a 6-atom Ru cluster on graphene (lowest form found, unreacted with the surface) was studied in r²SCAN+rVV10 (remark: this method missed its lab check), where its energy per atom to break the cluster up completely into isolated adatoms on the surface equals 2.23 eV, its energy cost of splitting off one atom as an isolated adatom equals 3.37 eV, its formation energy per atom relative to the bulk metal equals 3.04 eV, its per-atom atomization energy of the supported cluster, to free atoms and the bare surface equals 3.63 eV, its E_frag (4 + 2 atoms, fragments adsorbed) equals 4.80 eV and its E_frag (3 + 3 atoms, fragments adsorbed) equals 5.44 eV. Within HSE06-D3(BJ)//r²SCAN+rVV10, the reaction O-SiHMe(OEt)* + H2O → O-SiHMe(OH)* + EtOH (co-reactant's ligand exchange; following O-H* + SiHMe(OEt)2 → O-SiHMe(OEt)* + EtOH; the grafted Si is bonded to one O of the surface) on a-SiO2 surface, OH coverage 4.1 nm⁻² (1.45 nm² cell) (remark: r2SCAN+rVV10 missed its lab check on barriers; one patch of a glass that a learned potential made) is found to have a ΔE‡ (from the adsorbed state) of 0.99 eV, a ΔE‡ measured from the infinitely separated reactants of 0.52 eV and an E_b,rev referenced to the adsorbed products of 0.75 eV. the homogeneous gas-phase protolytic reaction between MoOCl4 and HI producing MoOCl3I and HCl was studied in transition-state theory with Eckart tunneling on CCSD(T)//ωB97X-D3(BJ) (remark: the same calculation in ωB97M-V missed its lab check on rates; its basis overbinds saddles with such heavy atoms, so the barrier is probably too low), where its log₁₀[k_∞(100 °C)/(cm³ molec⁻¹ s⁻¹)] equals -19.8, its log₁₀[k_∞(200 °C)/(cm³ molec⁻¹ s⁻¹)] equals -18.4, its log₁₀[k_∞(300 °C)/(cm³ molec⁻¹ s⁻¹)] equals -17.4 and its log₁₀[k_∞(400 °C)/(cm³ molec⁻¹ s⁻¹)] equals -16.7. the Cl⁻ + SnBr2⁺ ion-pair channel of gas-phase SnClBr2 under electron impact was studied in B2GP-PLYP-D3(BJ)//ωB97X-D3(BJ) (remark: not checked against measurements), where its reaction threshold energy from thermochemistry at 0 K equals 7.82 eV. F interstitial in amorphous In-Ga-Zn-O (In:Ga:Zn = 1:1:2) (Fermi level at the conduction band minimum, against ½F2) was studied in HISS (remark: a learned potential made the glass; not checked against measurements), where its standard deviation of the site-dependent formation energy for the charge state q = -1 equals 0.39 eV. Within B2GP-PLYP-D3(BJ)//ωB97X-D3(BJ), the gas-phase DEA reaction WOBr2 + e⁻ → WOBr⁻ + Br (remark: not checked against measurements; a ground state's spin is unsure) is found to have a reaction threshold energy from thermochemistry at 0 K of 2.29 eV. Within LAK + Landauer transport, the bcc Mo(110) / about 15 Å of melt-quenched TiN / bcc Mo(110) junction (the lowest in energy of 3 small samples, listed from the bottom up, close-packed rows parallel) (remark: the same calculation in r2SCAN missed its lab check on sharp joins of pure metals; a learned potential made the glass) is found to have an area-specific resistance of 5.41 fΩ m², an average probability of electron reflection of 85.8 % and an area-normalised Landauer conductance, G/A of 0.1586 ×10¹⁵ S/m². An H atom (neighbours Zn at 1.67 Å (which has 4 O), Zn at 1.74 Å (3 O); nearest O at 2.39 and 2.40 Å) with the most spin in its sphere at interstitial H (charge 0; as H on metal; nearest metals Zn at 1.7 Å, Zn at 1.7 Å, Zn at 2.4 Å, Zn at 2.5 Å and Zn at 2.9 Å) in amorphous indium zinc oxide with an atomic In:Zn ratio of 1:5 was studied in HSE06 on r²SCAN geometries (remark: a learned potential made the glass; the structure isn't a minimum in HSE06; this form is never the stable one in HSE06), where its s-orbital spin population in the atom's PAW sphere equals 0.202 electrons. Within rev-vdW-DF2, OH adsorbed on Mo(110) already carrying 5.3 Cl adatoms per square nanometre (1.12 nm² cell) is found to have an adsorbate net charge from Bader charge analysis of -0.60 e, a ΔWF on adsorption of -0.16 eV and a highest harmonic vibrational frequency of the adsorbate of 3591 cm^-1. Within r²SCAN ΔSCF, an O atom (neighbours Zn at 1.95 Å (which has 3 O), Zn at 1.98 Å (4 O), In at 2.09 Å (5 O), In at 2.13 Å (6 O); 2.78 Å from the defect) at an O vacancy (charge 0; the missing O was bonded to 2 In and 2 Zn; nearest metals Zn at 1.6 Å, In at 2.0 Å, Zn at 2.2 Å, In at 2.6 Å and Zn at 2.7 Å) in amorphous indium zinc oxide with an atomic In:Zn ratio of 1:3 (remark: not checked against measurements; a learned potential made the glass; it may ionize in a larger cell) is found to have an oxygen 1s core-level binding energy minus its mean value in the film without defects of -0.39 eV. rutile TiO2 with 2 La for Ti and 1 O vacancy in 8 formula units (lowest arrangement found, (101) film clamped to the lattice of SnO2, space group P1, the ideal rutile cell's axes) was studied in PBEsol on r²SCAN+rVV10 geometries (remark: not checked against measurements; the rutile cell is probably only metastable; the rutile cell is partly reconstructed; for one orientation of the dopants), where its average Born effective charge of O along the a axis equals -2.51 e, its ⟨Z*_bb⟩ of O equals -2.43 e and its average Born effective charge of O along the c axis equals -2.80 e. The reaction GeH4(g) → GeH3* + H* (dissociative adsorption; GeH3 goes to the Ge atom and H to the Sn atom) at the two atoms of one dimer (bare Ge and bare Sn) on H/Ge(001)-(2×1), H-covered everywhere but the reaction site (2.56 nm² cell) was studied in r²SCAN+rVV10 (remark: not checked against measurements; other bonds change too; the product isn't quite the equation's), where its product energy referenced to the separated reactants equals -0.07 eV. Within transition-state theory on optB88-vdW//r²SCAN+rVV10, the reaction [C6H5S]* + MoCl5 → Cl* + [C6H5S]MoCl4 at a full inhibitor layer of benzenethiol (bound by PhSH + OH* → C6H5S* + H2O; 2.7 per nm²) on amorphous Al2O3 with 7.2×10¹⁴ OH/cm² (1.11 nm² cell, gas at 10 Pa) (remark: not checked against measurements; a higher saddle may lie on the way; a lower path may exist; from a constrained structure, not a true saddle; one patch of a glass that a learned potential made; the slab has a lower form; the top may be a constrained point on the way into the layer; with estimated vibrations) is found to have an Arrhenius parameter E_a for the rate constant from the adsorbed state at 400 °C of 1.08 eV, a log10[k(400 °C)/s⁻¹] for the adsorbed precursor state reacting of 6.9 and a log10 of the reaction probability per impingement at T = 400 °C of -0.2. Within PBE0-D3(BJ)//ωB97X-D3(BJ), gaseous FeI(CO)3 (name: tricarbonyliodoiron) (remark: not checked against measurements; a ground state's spin is unsure; probably a little low, as the bonds to iodine come out too short) is found to have a vertical electron affinity EA_v of 1.44 eV and a vertical electron detachment energy of the anion of 3.27 eV. Within r²SCAN ΔSCF on r²SCAN+rVV10 geometries, a surface Zn atom (bonded to 3 O, and to Cl of the adsorbate; 1.7 Å below the adsorbate-free surface's top heavy atom) beside intact adsorbed GaCl3 on clean amorphous InGaZnO4 (coverage 0.86 per nm²) (remark: its lab check passed, but had no case like this; one small patch, and a learned potential made the glass; partly dissociated, with a bond stretched by over 18%) is found to have a ΔBE(Zn 2p3/2) vs. the substrate peak of 0.41 eV, a Zn 2p3/2 BE shift from the substrate line (initial-state part only) of 0.39 eV and a relaxation contribution to the Zn 2p3/2 chemical shift with respect to the substrate peak of 0.02 eV. Within transition-state theory on rev-vdW-DF2//r²SCAN+rVV10, the reaction SiH2Cl* → SiHCl* + H* (decomposition of an adsorbed fragment; the group's H moves to a surface Si atom that is two bonds from its site, and its Si atom bonds to a surface Si atom that is bonded to its site) at two neighbouring rebonded atoms at a step's foot (Si-SiH2Cl and Si-Cl) on rebonded SB-stepped Si(001)-2×1 surface (otherwise bare) (4.73 nm² cell) (remark: r2SCAN+rVV10 missed its lab check on barriers; a bare dimer is flat rather than buckled in some state; its electronic state is in doubt; the steps were kept buckled, though a level form with spins is lower in some methods) is found to have a log k (base 10, s⁻¹), 400 °C of 8.6, a log k (base 10, s⁻¹), 600 °C of 9.6, a log k (base 10, s⁻¹), 800 °C of 10.2 and a log k (base 10, s⁻¹), 1000 °C of 10.7.